o-HfO2 (space group Pca21, #29), migration of the nickel interstitial, path: the lowest for long-range travel along one line, charge +2 by PBEsol (remark: the supercell may bias an open shell's anisotropy; not checked against measurements) → lowest principal value of the saddle's elastic dipole less the ground state's orientation average (positive if it expands the crystal) -7.1 eV, middle principal value of the saddle's elastic dipole less the ground state's orientation average (positive if it expands the crystal) 2.4 eV, highest principal value of the saddle's elastic dipole less the ground state's orientation average (positive if it expands the crystal) 13.8 eV